Calculated properties

formula	space group	functional	mean atomic volume [A^3/atom]
In6AlP5As2	R3m	revPBE	27.4
Li₂ZnCdP₂	No. 115	GGA-PBE	17.5